4H-SiC (P63mc), F on C's site next to interstitial N, 4H polytype, charge +1, spin 1/2, on the hexagonal site of C, about Cs symmetry, nucleus: C with 4 Si at 1.85 to 1.89 Å, 2.64 Å from the atom with the most spin, mean of 2 alike | DFT-HSE06 (remark: a lower, rearranged state exists) | A$_{iso}$(¹³C): 3.31 MHz | dipolar part of the ¹³C hyperfine interaction, (A∥ − A$_{iso}$)/2: 2.48 MHz | spin density integrated over the atom's Voronoi cell: 0.016 electrons | atomic s spin population ρ$_{s}$ (PAW sphere): 0.001 electrons | net p-electron spin within the atom's projector augmented-wave sphere: 0.010 electrons